DFT results

rhombohedral TiMnO3 (R3c, no. 161) | DFT-r2SCAN | cell length a 5.176 Å | lattice parameter c 13.81 Å | density ρ 4.690 g cm⁻³ | mean nearest-neighbor separation 1.916 Å | minimum first-shell distance around Mn 2.094 Å | first-shell Mn bond distance (max.) 2.245 Å [measured: a = 5.205, c = 13.699 Å (II, 298 K), density 4.68 g/cm³ (LiNbO3 structure (TiMnO3-II))]
ZnTe (F-43m) | DFT-PBEsol | cell length a 6.059 Å | density ρ 5.762 g cm⁻³ | mean nearest-neighbor separation 2.624 Å [measured: a = 6.1 Å (300 K), density 5.7 g/cm³ (300 K)]
rhombohedral HgCdTe2 (R3m, no. 160), +3% uniaxial strain along [0001] | DFT-PBEsol | cell length a 4.555 Å | lattice parameter c 23.13 Å | density ρ 6.811 g cm⁻³ | mean nearest-neighbor separation 2.819 Å | minimum first-shell distance around Cd 2.813 Å | first-shell Cd bond distance (max.) 2.837 Å
orthorhombic Co2Mn2N (Cmmm, no. 65) | DFT-PBEsol | cell length a 5.638 Å | lattice parameter b 6.385 Å | lattice parameter c 2.755 Å | density ρ 8.094 g cm⁻³ | mean nearest-neighbor separation 1.881 Å